Simulation summary

Calculations on NiWO4 (P2/c) with r2SCAN+U yield a Λ50 (r2SCAN+U phonon BTE, 300 K) of 37.9 nm and a four-phonon contribution to the total scattering rate of heat-carrying phonons at room temperature (BTE, r2SCAN+U) of 4.0 %.